monoclinic CuNiCo2O4 (P2/m, no. 10) by r2SCAN -> spectral reflectance at 589 nm 39.13 %, optical constant n at 589 nm 3.094, optical constant n at 193 nm 1.821